DFT results

At the PBEsol level, Ta transport along the (112̄1)/[11̄00] symmetric tilt grain boundary in hexagonal close-packed Ru (remark: the same calculation in r2SCAN missed its lab check) shows an E_seg relative to the most stable bulk Ru site (negative = bound) of -0.34 eV.